Simulation summary

Within BEEF-vdW, ScTaGa (P4/nmm) is found to have a density of states within about 0.2 eV of the Fermi level of 0.555 states/eV per atom.

Within rMS-RPBEl, an In₂Se(0001) slab (P3̄m1) (11.1 Å slab) is found to have a density of states within about 0.2 eV of the Fermi level of 0.430 states/eV per atom.

Sc₃HfSn₂C₂ (P3m1) was studied in HISS, where its density of states within about 0.2 eV of the Fermi level equals 0.269 states/eV per atom.

The (11-20) surface of Sr2LaTe3 (P-3m1) (9.2 Å film) was studied in r2SCAN+SOC, where its density of states within about 0.2 eV of the Fermi level equals 0.376 states/eV per atom.